DFT results

Crystal  Symmetry  Functional  Remark  Result
RbAg₃Te₂  C2/m  r²SCAN+rVV10  elastically unstable  elastic tensor component C44 8.1 GPa; elastic tensor component C55 15.1 GPa; elastic tensor component C66 5.1 GPa; elastic tensor component C15 -7.2 GPa; elastic tensor component C25 3.7 GPa; elastic tensor component C35 0.6 GPa
ScPt₂Zn  P4/mmm  DFT-r2SCAN  -  elastic tensor component C11 206 GPa; elastic tensor component C12 170 GPa; elastic tensor component C13 110 GPa; elastic tensor component C33 332 GPa; elastic tensor component C44 58.8 GPa; elastic tensor component C66 94.2 GPa
YMg₂Pd  Cmcm  DFT-r2SCAN  -  elastic tensor component C44 32.0 GPa; elastic tensor component C55 52.0 GPa; elastic tensor component C66 23.9 GPa
La₅Ge₂Bi  I4/mcm  DFT-r2SCAN  -  elastic tensor component C11 89.5 GPa; elastic tensor component C12 30.7 GPa; elastic tensor component C13 33.0 GPa; elastic tensor component C33 65.5 GPa; elastic tensor component C44 27.9 GPa; elastic tensor component C66 28.2 GPa
Fe₄Zn  Fmmm  DFT-r2SCAN  -  elastic tensor component C11 181 GPa; elastic tensor component C12 135 GPa; elastic tensor component C13 134 GPa; elastic tensor component C22 255 GPa; elastic tensor component C23 65.9 GPa; elastic tensor component C33 261 GPa
Y₆PdZn₅  Immm  DFT-r2SCAN  -  elastic tensor component C11 126 GPa; elastic tensor component C12 50.1 GPa; elastic tensor component C13 33.2 GPa; elastic tensor component C22 108 GPa; elastic tensor component C23 50.8 GPa; elastic tensor component C33 126 GPa
ZrRuIrGa  F-43m  DFT-r2SCAN  -  elastic tensor component C11 359 GPa; elastic tensor component C12 154 GPa; elastic tensor component C44 109 GPa
Y₈GeTe₃S₃  R-3m  r²SCAN+rVV10  -  elastic tensor component C11 130 GPa; elastic tensor component C12 36.8 GPa; elastic tensor component C13 49.2 GPa; elastic tensor component C33 111 GPa; elastic tensor component C44 52.7 GPa; elastic tensor component C14 -18.3 GPa